DFT results

We ran HSE06 on Al incorporated on the Ni sublattice in 2H-BaNiO3 (P6_3/mmc) (1 out of 6) and found that its calculated max. energy gap near EF is 2.504 eV, its calculated highest occupied to lowest unoccupied eigenvalue gap is 0.657 eV, its net magnetic moment of the simulation cell (spin only) is 1 μB and its maximum atom-resolved spin moment is 0.169 μB.
We ran GW (G0W0@r2SCAN) on SbAs3Te6 (P2_1/m) and found that its calculated max. energy gap near EF is 0.670 eV and its calculated highest occupied to lowest unoccupied eigenvalue gap is 0.670 eV.
We ran B1WC on KAlS2 (C2) and found that its calculated max. energy gap near EF is 4.537 eV and its calculated highest occupied to lowest unoccupied eigenvalue gap is 4.537 eV.
When a neutral missing S atom (site 1 of 5) in ordered CdS0.875Se0.125 (Pmm2) (calculated in a cell of 32 atoms) is calculated with CAM-B3LYP, the calculated max. energy gap near EF is 4.245 eV and the calculated highest occupied to lowest unoccupied eigenvalue gap is 4.245 eV.
We ran HSE06 on a neutral missing F atom in TlGaF6 (R-3) (calculated in a cell of 32 atoms) (remark: doubtful) and found that its calculated max. energy gap near EF is 2.535 eV.
We ran HSE06 on Si incorporated on the In sublattice (site 3 of 4) in In7P6As (Imm2) (1 out of 14) and found that its calculated max. energy gap near EF is 1.109 eV and its calculated highest occupied to lowest unoccupied eigenvalue gap is 0.000 eV.
When La substituting for Ba in BaCaCdAs2 (Cmc21) (1 in 6) is calculated with HSE06, the calculated max. energy gap near EF is 1.187 eV and the calculated highest occupied to lowest unoccupied eigenvalue gap is 0.000 eV.
When a neutral missing Sc atom in Mg2ScSbO6 (R3) (calculated in a cell of 40 atoms) is calculated with HSE06, the calculated max. energy gap near EF is 2.916 eV, the calculated highest occupied to lowest unoccupied eigenvalue gap is 1.859 eV, the net magnetic moment of the simulation cell (spin only) is 3 μB and the maximum atom-resolved spin moment is 0.733 μB.
We ran r²SCAN on neutral interstitial H in ordered Ge0.375Si0.625 (P-4m2) (calculated in a cell of 32 atoms) (remark: doubtful: the moment doesn't fit the electron count, so bands are partly filled on this k-mesh) and found that its calculated max. energy gap near EF is 0.495 eV and its calculated highest occupied to lowest unoccupied eigenvalue gap is 0.000 eV.
When Mg2Zn4SSe5 (P3m1) is calculated with B3LYP+SOC, the calculated max. energy gap near EF is 2.819 eV and the calculated highest occupied to lowest unoccupied eigenvalue gap is 2.819 eV.
We ran PBE0+SOC on a neutral S-on-Te antisite (site 4 of 4) in ordered HfS0.25Se0.75Te (Pm) (calculated in a cell of 24 atoms) and found that its calculated max. energy gap near EF is 0.645 eV and its calculated highest occupied to lowest unoccupied eigenvalue gap is 0.645 eV.
When Hg7Se2Te5 (P1) is calculated with r2SCANh (remark: doubtful), the calculated max. energy gap near EF is 0.214 eV and the calculated highest occupied to lowest unoccupied eigenvalue gap is 0.214 eV.